DFT results

When the gas-phase reaction SiH2Br2 → SiBr2 + H2 is calculated with ωB97M-V//PBE0-D3(BJ) (remark: this method missed its lab check on main-group barriers), the Eyring activation enthalpy at 298 K (single step) is 289.9 kJ/mol.

We ran r2SCAN on Nb_Al in α-Al2O3 (space group R-3c, No. 167) (most stable configuration of each charge state) (remark: the supercell may bias an open shell's anisotropy; not checked against measurements) and found that its lowest principal elastic dipole moment at charge 0 (positive sign: defect expands the lattice) is 14.8 eV, its intermediate eigenvalue of the elastic dipole tensor in charge state 0 (positive for lattice expansion) is 18.2 eV and its largest principal value of the elastic dipole tensor in charge state 0 (positive for lattice expansion) is 18.2 eV.

When the decomposition of adsorbed Al(CH3CH(CH2)CH3)2(Me-amd) to adsorbed Al(CH3CH(CH2)CH3)2 and adsorbed Me-amd on the Al/Ir-terminated (110) surface of IrAl (Me-amd: N,N'-dimethylacetamidinate) is calculated with rev-vdW-DF2 (remark: this method missed its lab check; the saddle has no imaginary mode on a rigid slab), the Ea from the adsorbed reactant is 0.12 eV and the TS energy vs. gas-phase reactant is -2.21 eV.

We ran ωB97M-V//PBE0-D3(BJ) on the gas-phase reaction BMe2(acac) → BMe(acac) + Me (acac: acetylacetonato) (remark: not checked against measurements) and found that its bond dissociation energy at 298 K (as an enthalpy) is 229.4 kJ/mol, its reaction Gibbs free energy at 298 K and 1 bar is 181 kJ/mol, its reaction Gibbs free energy at 500 K and 1 bar is 146 kJ/mol and its reaction Gibbs free energy at 700 K and 1 bar is 112 kJ/mol.

When Ni_i in monoclinic HfO2 (charge -1, spin 1/2, about C1 symmetry, nucleus: O with 1 Ni at 1.94 Å and 3 Hf at 2.07 to 2.15 Å, 1.94 Å from the atom with the most spin) is calculated with HSE06 (remark: this charge is never the stable one), the p-orbital spin population in the atom's PAW sphere is 0.045 electrons.

When heavily phosphorus-doped 4H-SiC (P6_3mc) with 0.781% silicon-site substitution (3.8×10²⁰ cm⁻³) (periodically repeated neutral dopants, k site coordinated by 4 C, r2SCAN lattice constants of the pristine host, site symmetry 3m, no SOC) is calculated with r2SCAN (remark: not checked against measurements; another form is close in energy, and other methods may prefer it), the dopant-induced VB edge shift (host-core reference) is -0.012 eV, the unfolded spectral weight of the valence band maximum is 99 %, the P contribution to the valence band maximum is 0.1 %, the CBM energy of the doped crystal relative to the pristine CBM, after alignment at the host cores is -0.030 eV, the Bloch spectral weight of the CB edge is 96 % and the P contribution to the conduction band minimum is 1.7 %.

We ran ωB97M-V/SMD//B3LYP-D4 on the reaction of HF with Si(OSiH3)3–OH (model compound for SiO2) that cleaves the Si–O linkage in aqueous solution (3 additional explicit H₂O, etchant at 1 mol L⁻¹, associative reaction path) (remark: this method missed its lab check) and found that its ΔG of the reactant complex vs. separated reactants (25 °C) is 24.4 kJ/mol, its Gibbs energy change at 25 °C on going from the separated reactants to transition state 1 (Si-F formation accompanied by 2 H transfers) is 59.2 kJ/mol, its free energy of intermediate 1 (adduct) at 25 °C with respect to the separated reactants is 51.1 kJ/mol, its G_rel of the 2nd TS (2 H transfers, T = 25 °C, zero at isolated reactants) is 54.1 kJ/mol, its relative Gibbs energy of the adduct INT2 (25 °C, separated reactants as zero) is 24.7 kJ/mol and its free energy of the third transition state (Si-O bond breaking) with respect to the isolated reactants at 25 °C is 38.3 kJ/mol.

We ran LAK ΔSCF on r²SCAN geometries on an O atom (neighbours Ga at 1.80 Å (which has 3 O), Ga at 1.86 Å (4 O), Zn at 2.01 Å (4 O); 2.18 Å from the defect) at an O vacancy (charge +2; the missing O was bonded to 1 In, 1 Ga and 1 Zn; nearest metals Zn at 1.9 Å, In at 2.2 Å, Ga at 2.5 Å, Ga at 3.2 Å and Ga at 3.3 Å) in low-density a-InGaZnO4 (ρ = 4.75 g/cm³) (remark: not checked against measurements; a learned potential made the glass; without the cell's charged background, about 0.2 eV higher per unit of positive charge) and found that its ΔBE(O 1s) relative to the O mean in the defect-free film is 1.04 eV.

We ran ωB97X-D3(BJ) on gaseous ZnMe(NC4H8)⁻ (doublet, anion of: methyl(pyrrolidino)zinc) (remark: the ion is at best metastable) and found that its Hirshfeld charge on Zn is -0.01 e, its methyl ligand charge (Hirshfeld) is -0.42 e, its Hirshfeld charge on the pyrrolidino ligand is -0.57 e, its unpaired spin population on zinc from Hirshfeld analysis is 0.73, its methyl Hirshfeld spin population is 0.14 and its Hirshfeld spin population on the pyrrolidino ligand is 0.13.

When the etch step (*O)HfF3 + HF(g) → *OH + HfF4(g) (HF breaking the last Hf-O back bond; once the site has reacted with 2 HF; Hf in place of the reacting Si atom; the site also has a dative bond to *OH) on α-cristobalite SiO2(101) with 4.9 single silanols per nm² (1.63 nm² cell) is calculated with r²SCAN+rVV10 (remark: the reference surface relaxed to a lower form), the change in outward dipole moment per cell after the reaction step and removal of any gaseous product, relative to the surface before the step is 0.76 e Å.

When an O atom (bonded to 1 In and 3 Zn at 2.00 to 2.21 Å) in amorphous In-Ga-Zn oxide (In:Ga:Zn = 4:2:3) (defect-free, quenched sample 2) is calculated with r²SCAN with semicore states (remark: such values missed their lab check; a learned potential made the glass), the ¹⁷O C_Q is -3.22 MHz.

When the gas-phase dissociative electron attachment e⁻ + WBr → W⁻ + Br is calculated with CCSD(T)//ωB97X-D3(BJ) (remark: not checked against measurements), the reaction threshold energy from thermochemistry at 0 K is 2.43 eV.

We ran CCSD(T)//ωB97X-D3(BJ) on the gas-phase ion-pair formation e⁻ + SiH(SiH3)2 → SiH3SiH⁻ + SiH3⁺ + e⁻ (remark: not checked against measurements) and found that its reaction threshold energy from thermochemistry at 0 K is 9.02 eV.

We ran binary-encounter-Bethe (BEB) theory on Hartree-Fock orbitals with an ωB97M-V threshold on gaseous SeCl3 (name: selenium trichloride) (remark: not checked against measurements) and found that its Maxwellian electron-impact ionization rate coefficient at Te = 2 eV is 2.4e-16 m³/s, its Maxwellian electron-impact ionization rate coefficient at Te = 3 eV is 2.3e-15 m³/s, its Maxwellian electron-impact ionization rate coefficient at Te = 5 eV is 1.6e-14 m³/s and its Maxwellian electron-impact ionization rate coefficient at Te = 10 eV is 8.9e-14 m³/s.

When Zn at the coincidence-site interface joining Mo(001) to TiN(001) (solute at the most open of the Mo sites, 0.79 nm² of interface per solute, matching 8:9 surface unit cells, rotated 45°, TiN at -0.7% and -0.7% strain) is calculated with r2SCAN (remark: not checked against measurements; an idealized interface, with no sites tried inside the TiN), the segregation energy ΔE_seg from a bulk Mo substitutional site (negative if bound) is 0.32 eV.

When an O atom (bonded to 1 Ga and 3 Zn; 3.26 Å from the defect) at an O vacancy holding two H (charge +2; as one H on metal and a hydroxyl; the missing O was bonded to 2 Ga and 1 Zn; nearest metals Ga at 1.8 Å, Ga at 1.9 Å, Zn at 2.3 Å, Zn at 2.7 Å and Zn at 3.6 Å) in amorphous gallium-zinc oxide (1:2 Ga:Zn) is calculated with HSE06 on r²SCAN geometries (remark: such values missed their lab check; a learned potential made the glass), the ¹⁷O C_Q is 1.91 MHz.